{"formula": "hydroxyl-terminated α-Al2O3(0001) at a bridging OH coverage of 15.3 nm⁻²", "case": "surface O atom (bonded to 2 Al, and to In of the adsorbate; level with the adsorbate-free surface's top heavy atom; one of 2 alike) beside the adsorbed product of the step O-H* + O-InMe2* → (O)2InMe* + CH4 (earlier: InMe3 binds at O-H and loses Me as CH4), adsorption density 0.73 nm⁻²", "xc": "PBEsol ΔSCF on r²SCAN+rVV10 geometries", "remark": "its lab check passed, but had no case like this; the product may have lower forms", "BE(O 1s) relative to E_vac of the surface prior to adsorption (single-line experimental calibration) [eV]": 533.74, "oxygen 1s core-electron binding energy shift (ΔCEBE) from the same level in the substrate [eV]": -0.60}